Simulation summary

| formula | symmetry | system | method | remark | result |
|---|---|---|---|---|---|
| zinc-blende GaAs | F-43m | Si on As's site next to interstitial H, charge 0, nearly C3v symmetry, atom: the defect's H, with 1 Si and 1 Ga as neighbours | r²SCAN | - | Einstein frequency along the stiffest axis (all other atoms fixed) 2181 1/cm; ν̃_E (intermediate-stiffness axis, all other atoms fixed) 284 1/cm; ν̃_E (softest axis, all other atoms fixed) 279 1/cm |
| 4H-SiC | - | sulfur–oxygen defect pair (S_C–O_C), 4H polytype, charge +2, C1 symmetry, atom: the defect's O, with 3 Si as neighbours | r²SCAN | - | Einstein frequency along the stiffest axis (all other atoms fixed) 619 1/cm; ν̃_E (intermediate-stiffness axis, all other atoms fixed) 451 1/cm; ν̃_E (softest axis, all other atoms fixed) 340 1/cm |
| monoclinic HfO2 | - | silicon–indium defect pair (Si_Hf–In_Hf), charge -1, C1 symmetry, atom: the defect's Si, with 4 O as neighbours | r²SCAN | - | Einstein frequency along the stiffest axis (all other atoms fixed) 628 1/cm; ν̃_E (intermediate-stiffness axis, all other atoms fixed) 596 1/cm; ν̃_E (softest axis, all other atoms fixed) 522 1/cm |
| diamond cubic Si | Fd-3m | Se on Si's site next to interstitial H, charge +1, C3v symmetry, atom: the defect's H, with 1 Si as neighbours | r²SCAN | - | Einstein frequency along the stiffest axis (all other atoms fixed) 1938 1/cm; ν̃_E (intermediate-stiffness axis, all other atoms fixed) 794 1/cm; ν̃_E (softest axis, all other atoms fixed) 785 1/cm |
| w-AlN | - | substitutional silicon on the aluminum site, charge +1, C3v symmetry, atom: the defect's Si, with 4 N as neighbours | PBEsol at r2SCAN's lattice | - | Einstein frequency along the stiffest axis (all other atoms fixed) 547 1/cm |
| InGaZnO4 | P2/m | N on O's site next to N on O's site, Ga and Zn ordered in rows, charge +3, C1 symmetry, atom: the other of the defect's two N, with 1 N and 1 Ga as neighbours | r²SCAN | further local modes may be missing | Einstein frequency along the stiffest axis (all other atoms fixed) 1324 1/cm; ν̃_E (intermediate-stiffness axis, all other atoms fixed) 497 1/cm; ν̃_E (softest axis, all other atoms fixed) 234 1/cm |
| alpha-quartz SiO2 | P3221 | hafnium–fluorine defect pair (Hf_Si–F_O), charge +1, C1 symmetry, atom: the defect's F, with 1 Si as neighbours | r²SCAN | further local modes may be missing | Einstein frequency along the stiffest axis (all other atoms fixed) 714 1/cm; ν̃_E (intermediate-stiffness axis, all other atoms fixed) 227 1/cm; ν̃_E (softest axis, all other atoms fixed) 218 1/cm |
| sapphire (Al2O3) | - | substitutional fluorine on the oxygen site, charge +1, C2 symmetry, atom: the defect's F, with 4 Al as neighbours | RPBE at r2SCAN's lattice | - | Einstein frequency along the stiffest axis (all other atoms fixed) 418 1/cm |
| zinc-blende SiGe | F-43m | hydrogen–phosphorus defect pair (H_i–P_Si), an ordered alloy, charge 0, C3v symmetry, atom: the defect's P, with 1 H and 4 Ge as neighbours | r²SCAN | may depend on the cell's size and k-points | Einstein frequency along the stiffest axis (all other atoms fixed) 364 1/cm; ν̃_E (intermediate-stiffness axis, all other atoms fixed) 364 1/cm; ν̃_E (softest axis, all other atoms fixed) 339 1/cm |
| wurtzite ZnO | P63mc | Li on Zn's site next to N on O's site, charge -1, C3v symmetry, atom: the defect's Li, with 3 O and 1 N as neighbours | r²SCAN | - | Einstein frequency along the stiffest axis (all other atoms fixed) 459 1/cm; ν̃_E (intermediate-stiffness axis, all other atoms fixed) 457 1/cm; ν̃_E (softest axis, all other atoms fixed) 321 1/cm |
| HfSiO4 | I41/amd | Si on Hf's site, charge -1, C1 symmetry, atom: the defect's Si, with 3 O as neighbours | RPBE at r2SCAN's lattice | - | Einstein frequency along the stiffest axis (all other atoms fixed) 344 1/cm |
| monoclinic Ga2O3 | - | substitutional phosphorus on the gallium site, charge +2, at a 4-fold site of Ga, Cs symmetry, atom: the defect's P, with 4 O as neighbours | r²SCAN | - | Einstein frequency along the stiffest axis (all other atoms fixed) 729 1/cm; ν̃_E (intermediate-stiffness axis, all other atoms fixed) 714 1/cm; ν̃_E (softest axis, all other atoms fixed) 687 1/cm |
| MgO | Fm-3m | hydrogen–boron defect pair (H_i–B_Mg), charge +2, Cs symmetry, atom: the defect's B, with 3 O and 3 Mg as neighbours | r²SCAN | - | Einstein frequency along the stiffest axis (all other atoms fixed) 1045 1/cm; ν̃_E (intermediate-stiffness axis, all other atoms fixed) 1009 1/cm; ν̃_E (softest axis, all other atoms fixed) 663 1/cm |
| wurtzite GaN | P63mc | F on N's site next to a vacancy of Ga, charge 0, C1 but nearly Cs symmetry, atom: the defect's F, with 3 Ga as neighbours | r²SCAN | - | Einstein frequency along the stiffest axis (all other atoms fixed) 306 1/cm; ν̃_E (intermediate-stiffness axis, all other atoms fixed) 283 1/cm; ν̃_E (softest axis, all other atoms fixed) 233 1/cm |
| β-Si3N4 | P63/m | C on N's site next to C on Si's site, charge +2, C1 but nearly Cs symmetry, atom: the defect's C with the shorter distance to its nearest N, with 2 N and 1 C as neighbours | r²SCAN | - | Einstein frequency along the stiffest axis (all other atoms fixed) 1115 1/cm; ν̃_E (intermediate-stiffness axis, all other atoms fixed) 1071 1/cm; ν̃_E (softest axis, all other atoms fixed) 667 1/cm |
| ZrHfO4 | Pc | hydrogen–aluminum defect pair (H_i–Al_Zr), polar orthorhombic phase, Hf and Zr in alternate (001) planes, charge 0, C1 symmetry, atom: the defect's H, with 1 O and 1 Hf as neighbours | r²SCAN | further local modes may be missing | Einstein frequency along the stiffest axis (all other atoms fixed) 3372 1/cm; ν̃_E (intermediate-stiffness axis, all other atoms fixed) 1075 1/cm; ν̃_E (softest axis, all other atoms fixed) 597 1/cm |
| h-BN | - | hydrogen–magnesium defect pair (H_i–Mg_B), at the measured lattice, charge 0, Cs symmetry, atom: the defect's H, with 1 N and 1 Mg as neighbours | r²SCAN | - | Einstein frequency along the stiffest axis (all other atoms fixed) 3246 1/cm; ν̃_E (intermediate-stiffness axis, all other atoms fixed) 1139 1/cm; ν̃_E (softest axis, all other atoms fixed) 1048 1/cm |
| bixbyite In2O3 | Ia-3 | C on O's site next to C on O's site, charge +4, C1 symmetry, atom: the defect's C nearest to C, with 1 C, 3 In and 2 O as neighbours | r²SCAN | further local modes may be missing | Einstein frequency along the stiffest axis (all other atoms fixed) 1001 1/cm; ν̃_E (intermediate-stiffness axis, all other atoms fixed) 735 1/cm; ν̃_E (softest axis, all other atoms fixed) 484 1/cm |
| 2H-MoS2 | P63/mmc | interstitial H, 2H polytype, at the measured lattice, charge +1, C3v symmetry, atom: the defect's H, with 1 S as neighbours | r²SCAN | - | Einstein frequency along the stiffest axis (all other atoms fixed) 2420 1/cm; ν̃_E (intermediate-stiffness axis, all other atoms fixed) 467 1/cm; ν̃_E (softest axis, all other atoms fixed) 447 1/cm |